formula	space group	functional	result	measured
ZrTi2N	Cmmm, no. 65	r2SCAN	electron phonon coupling lambda 0.23; three lowest branches share of lambda 38 %; superconducting temperature 0.00 K; superconducting temperature anisotropic 0.00 K; Sommerfeld coefficient with phonon enhancement 4.3 mJ/(K² mol of formula units); states of both spins at Fermi level 0.37 per eV per atom	-
Pd2As	Cmc21	r2SCAN	electron phonon coupling lambda 0.59; three lowest branches share of lambda 46 %; superconducting temperature 1.0 K; superconducting temperature anisotropic 1.1 K; superconducting temperature by McMillan's formula 1.2 K; superconducting temperature by Allen and Dynes formula 1.2 K	Pd2As (hexagonal): superconducting temperature 0.6 K (low-temperature phase)